DFT results

With rVV10, we obtain for ZrS3 [P21/m] a calculated smallest direct gap of 1.261 eV. When it is measured, the smallest direct gap is 2.57 eV (ZrSe3 type, single crystal, E perpendicular to b, optical absorption).
Calculations on a neutral Sn self-interstitial (Sn_i) in AuInSn [Cm] (36-atom cell) with r2SCAN yield a largest shift of a host atom of 0.368 Å.